First-principles data

[r2SCAN meta-GGA] near-interface Al_Hf in an a-HfO2/a-Al2O3 stack, a-HfO2 side, 1.6 Å from interface 2, site with 7 O nearest neighbors (remark: one site in one model; shallow levels aren't counted; includes a wider rearrangement of the stack): stable charge q between the valence and conduction band edges of a-HfO2 = -1 e
[HSE06-D3(BJ)//r2SCAN+rVV10] MnCl2(10-14), reaction MnBr* + Cl* + HBr(g) → MnBr2* + HCl(g) at a top Mn atom (originally bonded to 5 Cl), periodic surface cell, 1.58 nm² in area (remark: not checked against measurements): ΔE_rxn for the ligand-uptake step = -0.16 eV